{"formula": "orthorhombic Zn₆AgPd₅", "sg": "Cmmm", "xc": "r2SCAN", "optical reflectivity R at 450 nm [%]": 45, "optical reflectivity R at 550 nm [%]": 57, "optical reflectivity R at 633 nm [%]": 68, "optical reflectivity R at 650 nm [%]": 70}
{"formula": "cubic AuAg₄Y", "sg": "F4̄3m", "xc": "r2SCAN", "optical reflectivity R at 450 nm [%]": 52, "optical reflectivity R at 550 nm [%]": 59, "optical reflectivity R at 633 nm [%]": 56, "optical reflectivity R at 650 nm [%]": 57}
{"formula": "TbPo", "sg": "Fm-3m", "xc": "r2SCAN+rVV10", "optical reflectivity R at 450 nm [%]": 21, "optical reflectivity R at 550 nm [%]": 17, "optical reflectivity R at 633 nm [%]": 35, "optical reflectivity R at 650 nm [%]": 38}
{"formula": "Sc3Pd2CuIn3", "sg": "P-62m", "xc": "r2SCAN", "optical reflectivity R at 450 nm [%]": 44, "optical reflectivity R at 550 nm [%]": 56, "optical reflectivity R at 633 nm [%]": 60, "optical reflectivity R at 650 nm [%]": 59}
{"formula": "tetragonal In₂MgBa₃", "sg": "P4/mmm", "xc": "r2SCAN", "optical reflectivity R at 450 nm [%]": 51, "optical reflectivity R at 550 nm [%]": 60, "optical reflectivity R at 633 nm [%]": 62, "optical reflectivity R at 650 nm [%]": 62}
{"formula": "Ag6SnBi", "sg": "P-6m2", "xc": "r2SCAN", "optical reflectivity R at 450 nm [%]": 67, "optical reflectivity R at 550 nm [%]": 65, "optical reflectivity R at 633 nm [%]": 68, "optical reflectivity R at 650 nm [%]": 69}
{"formula": "cubic Cu₄PtY", "sg": "F4̄3m", "xc": "r2SCAN", "optical reflectivity R at 450 nm [%]": 55, "optical reflectivity R at 550 nm [%]": 42, "optical reflectivity R at 633 nm [%]": 53, "optical reflectivity R at 650 nm [%]": 53}
{"formula": "trigonal Ga₂Pt₂PdY", "sg": "P3̄m1", "xc": "r2SCAN", "optical reflectivity R at 450 nm [%]": 48, "optical reflectivity R at 550 nm [%]": 57, "optical reflectivity R at 633 nm [%]": 62, "optical reflectivity R at 650 nm [%]": 62}
{"formula": "LaMgPt2Al", "sg": "I-4m2", "xc": "r2SCAN", "optical reflectivity R at 450 nm [%]": 36, "optical reflectivity R at 550 nm [%]": 56, "optical reflectivity R at 633 nm [%]": 63, "optical reflectivity R at 650 nm [%]": 64}
{"formula": "cubic GaFe₄Ta", "sg": "F4̄3m", "xc": "r2SCAN", "optical reflectivity R at 450 nm [%]": 51, "optical reflectivity R at 550 nm [%]": 57, "optical reflectivity R at 633 nm [%]": 56, "optical reflectivity R at 650 nm [%]": 58}
{"formula": "tetragonal InAuBa₂", "sg": "P4/mmm", "xc": "r2SCAN", "optical reflectivity R at 450 nm [%]": 37, "optical reflectivity R at 550 nm [%]": 46, "optical reflectivity R at 633 nm [%]": 56, "optical reflectivity R at 650 nm [%]": 61}
{"formula": "tetragonal CuIr₃Sr₂Sb₄", "sg": "P4̄m2", "xc": "r2SCAN", "optical reflectivity R at 450 nm [%]": 37, "optical reflectivity R at 550 nm [%]": 41, "optical reflectivity R at 633 nm [%]": 52, "optical reflectivity R at 650 nm [%]": 54}
{"formula": "rhombohedral BiSrO₃", "sg": "R3̄", "xc": "r2SCAN", "optical reflectivity R at 450 nm [%]": 16, "optical reflectivity R at 550 nm [%]": 16, "optical reflectivity R at 633 nm [%]": 12, "optical reflectivity R at 650 nm [%]": 12}
{"formula": "monoclinic Au₆Pd₂Ti", "sg": "C2/m", "xc": "r2SCAN", "optical reflectivity R at 450 nm [%]": 64, "optical reflectivity R at 550 nm [%]": 70, "optical reflectivity R at 633 nm [%]": 67, "optical reflectivity R at 650 nm [%]": 67}
{"formula": "orthorhombic ZnHf₄C₂", "sg": "Cmcm", "xc": "r2SCAN", "optical reflectivity R at 450 nm [%]": 40, "optical reflectivity R at 550 nm [%]": 38, "optical reflectivity R at 633 nm [%]": 43, "optical reflectivity R at 650 nm [%]": 44}
{"formula": "monoclinic SnPd₄Y", "sg": "C2/m", "xc": "r2SCAN", "optical reflectivity R at 450 nm [%]": 45, "optical reflectivity R at 550 nm [%]": 51, "optical reflectivity R at 633 nm [%]": 55, "optical reflectivity R at 650 nm [%]": 55}
{"formula": "cubic AlMgLaCa", "sg": "F4̄3m", "xc": "r2SCAN", "optical reflectivity R at 450 nm [%]": 68, "optical reflectivity R at 550 nm [%]": 64, "optical reflectivity R at 633 nm [%]": 59, "optical reflectivity R at 650 nm [%]": 58}
{"formula": "hexagonal Ir₁₂Mg₂P₇", "sg": "P6̄", "xc": "r2SCAN", "optical reflectivity R at 450 nm [%]": 49, "optical reflectivity R at 550 nm [%]": 46, "optical reflectivity R at 633 nm [%]": 48, "optical reflectivity R at 650 nm [%]": 48}
{"formula": "Sr2Rh3ZnSb4", "sg": "P-4m2", "xc": "r2SCAN", "optical reflectivity R at 450 nm [%]": 28, "optical reflectivity R at 550 nm [%]": 44, "optical reflectivity R at 633 nm [%]": 49, "optical reflectivity R at 650 nm [%]": 51}
{"formula": "monoclinic Zn₂AuCu₃", "sg": "C2/c", "xc": "r2SCAN", "optical reflectivity R at 450 nm [%]": 50, "optical reflectivity R at 550 nm [%]": 67, "optical reflectivity R at 633 nm [%]": 78, "optical reflectivity R at 650 nm [%]": 81}
{"formula": "cubic SnAu₄Sb₃", "sg": "Pm3̄m", "xc": "r2SCAN", "optical reflectivity R at 450 nm [%]": 82, "optical reflectivity R at 550 nm [%]": 80, "optical reflectivity R at 633 nm [%]": 79, "optical reflectivity R at 650 nm [%]": 79}
{"formula": "hexagonal AuRhZr", "sg": "P6₃/mmc", "xc": "r2SCAN", "optical reflectivity R at 450 nm [%]": 55, "optical reflectivity R at 550 nm [%]": 50, "optical reflectivity R at 633 nm [%]": 50, "optical reflectivity R at 650 nm [%]": 49}
{"formula": "orthorhombic ZnPt₂Rh", "sg": "Cmmm", "xc": "r2SCAN", "optical reflectivity R at 450 nm [%]": 62, "optical reflectivity R at 550 nm [%]": 70, "optical reflectivity R at 633 nm [%]": 73, "optical reflectivity R at 650 nm [%]": 74}
{"formula": "orthorhombic SnCu₂Hf₂", "sg": "Cmmm", "xc": "r2SCAN", "optical reflectivity R at 450 nm [%]": 49, "optical reflectivity R at 550 nm [%]": 52, "optical reflectivity R at 633 nm [%]": 53, "optical reflectivity R at 650 nm [%]": 52}
{"formula": "tetragonal GaCoMn₂C", "sg": "P4/mmm", "xc": "r2SCAN", "optical reflectivity R at 450 nm [%]": 40, "optical reflectivity R at 550 nm [%]": 37, "optical reflectivity R at 633 nm [%]": 45, "optical reflectivity R at 650 nm [%]": 46}
{"formula": "ScRhAu2", "sg": "P4/mmm", "xc": "r2SCAN", "optical reflectivity R at 450 nm [%]": 63, "optical reflectivity R at 550 nm [%]": 61, "optical reflectivity R at 633 nm [%]": 63, "optical reflectivity R at 650 nm [%]": 64}
{"formula": "tetragonal NiLaPO", "sg": "P4/nmm", "xc": "r2SCAN", "optical reflectivity R at 450 nm [%]": 28, "optical reflectivity R at 550 nm [%]": 26, "optical reflectivity R at 633 nm [%]": 31, "optical reflectivity R at 650 nm [%]": 34}
{"formula": "MnFe2Ni", "sg": "I4/mmm", "xc": "r2SCAN", "optical reflectivity R at 450 nm [%]": 62, "optical reflectivity R at 550 nm [%]": 58, "optical reflectivity R at 633 nm [%]": 58, "optical reflectivity R at 650 nm [%]": 58}
{"formula": "tetragonal BiPb₃Pt", "sg": "P4₂/mnm", "xc": "r2SCAN+rVV10", "optical reflectivity R at 450 nm [%]": 62, "optical reflectivity R at 550 nm [%]": 67, "optical reflectivity R at 633 nm [%]": 66, "optical reflectivity R at 650 nm [%]": 67}
{"formula": "LaCuAsF", "sg": "P4/nmm", "xc": "r2SCAN", "optical reflectivity R at 450 nm [%]": 49, "optical reflectivity R at 550 nm [%]": 42, "optical reflectivity R at 633 nm [%]": 41, "optical reflectivity R at 650 nm [%]": 42}
{"formula": "hexagonal CuCaSb", "sg": "P6̄m2", "xc": "r2SCAN", "optical reflectivity R at 450 nm [%]": 51, "optical reflectivity R at 550 nm [%]": 49, "optical reflectivity R at 633 nm [%]": 49, "optical reflectivity R at 650 nm [%]": 48}
{"formula": "ScMg2CBi", "sg": "P4/mmm", "xc": "r2SCAN", "optical reflectivity R at 450 nm [%]": 51, "optical reflectivity R at 550 nm [%]": 52, "optical reflectivity R at 633 nm [%]": 49, "optical reflectivity R at 650 nm [%]": 49}